Computed values

When the point defect W_B in Al₇BN₈ in #8 (an ordered alloy) is calculated with r2SCAN, the d_min(W–N), q = -1 is 2.14 Å and the W displacement from the ideal lattice site, charge state -1 is 0.31 Å.